compound & space group & system & functional & remark & result \\
\hline
Sc2InAl2N5 & Imm2 & neutral antisite indium on the scandium sublattice (site 2 of 2), 50-atom supercell & TM & - & computed maximum bandgap in the neighbourhood of the Fermi energy 1.657 eV; computed HOMO-LUMO energy gap ΔE_HL 1.657 eV \\
RhNiZn2 & Fm-3m & (110) surface, film thickness 8.2 Å & HSE06 & - & average DOS within approximately ±0.2 eV of the Fermi level 0.170 states/eV per atom \\
GeS2O8 & C2/m & Cl substituting for O (site 3 of 3), 1 in 24 & optPBE-vdW & doubtful: it includes the strain energy of another functional's geometry & substitutional energy 2.27 eV \\
CaZn2Si2 & I4/mmm & aluminum incorporated on the silicon sublattice, 1-in-10 replacement & r2SCAN & - & substitutional energy -0.01 eV \\
Mn2GeI6 & - & neutral Mn-on-Ge antisite in a sheet, 36-atom cell, from the pure elements & r2SCAN+rVV10 & not the ground state; doubtful: it includes the strain energy of another functional's geometry & defect formation energy -1.56 eV \\
Cd4Zn3HgSe4Te4 & Cm & - & Stillinger-Weber (force field) & - & Voigt–Reuss–Hill shear modulus 20.61 GPa; isotropic Young's modulus in the Voigt–Reuss–Hill (VRH) scheme 54.45 GPa; Γ-point frequency of the computational cell's topmost phonon branch 301.1 cm⁻¹; ΔE_mix vs. R3m CdZnSeTe and R3m CdHgSeTe -0.696 meV atom⁻¹; isotropic Poisson ratio (VRH) 0.321; polycrystalline P-wave velocity 3.581 km s⁻¹ \\
calcium zirconium trioxide & - & (010) thin film, with a thickness of about 10 Å, orientation given in the ordered crystal's own axes & HISS & - & ionisation energy 4.38 eV \\
Ba2In6Sn & P-3m1 & (11-20) surface, film thickness 13.5 Å & PBEsol & - & E_surf 0.57 J/m2 \\
ZrPt4S5Se5 & Cm & - & r2SCAN+D3(BJ)-ATM & - & atomic volume 21.5 Å³ per atom \\
BaSr3O4 & Cmmm & lead incorporated on the barium sublattice, 1-in-4 replacement & PBEsol & - & substitutional energy 2.82 eV \\
CoInAgCu2 & Cmcm & - & MACE-MPA-0 (machine-learned potential) & - & formation energy per atom 0.14 eV atom⁻¹ \\
MnSnSb2O8 & Cmmm & - & PET-OMat-S (machine-learned potential) & not the ground state; without LO-TO splitting & highest Γ-point phonon frequency 702 cm⁻¹ \\
FePdNi & I4mm & (100) surface, film thickness 3.9 Å & r2SCAN & - & work function Φ 4.28 eV \\
Ti2NbVO8 & Immm & - & vdW-DF2 & - & maximum spin magnetic moment on a single atom 1.601 μ_B \\
Hf4IrAs & P4/mcc & P substituting for As, 1 in 4 & r2SCAN & - & average DOS within approximately ±0.4 eV of the Fermi level 0.782 states/eV per atom \\
CaBi & P63/mmc & (10-10) surface, 8.4 Å film & r2SCAN & - & mean nearest-neighbour (NN) spacing 3.191 Å; film thickness (nucleus to nucleus) 6.216 Å; shortest interatomic distance d_min 3.150 Å \\